Simulation summary

Compound	Theory	Remark	Result
the gas-phase reaction TaCl5(C2H4) → TaCl5 + C2H4	ωB97M-V//PBE0-D3(BJ)	not checked against measurements	bond dissociation enthalpy, ΔH_298 28.1 kJ mol⁻¹; reaction Gibbs energy, ΔrG, at T = 298 K and p = 1 bar -15 kJ mol⁻¹; reaction Gibbs energy, ΔrG, at T = 500 K and p = 1 bar -44 kJ mol⁻¹; reaction Gibbs energy, ΔrG, at T = 700 K and p = 1 bar -71 kJ mol⁻¹
elementary step BH2Cl* + * → BH2* + Cl* on W(110)	optB88-vdW//rev-vdW-DF2	not checked against measurements	reaction energy at infinite separation of the adsorbed species -0.79 eV